Simulation summary

According to r2SCAN shifted to the HSE06 gap, K2Cr2TiS6 (space group C2/m, no. 12) has a n(589 nm, E ⊥ ab) of 2.52, a n(589 nm) at 28° from the a axis of 4.21 and a RI at 589 nm (vibration direction 28° from b) of 4.73.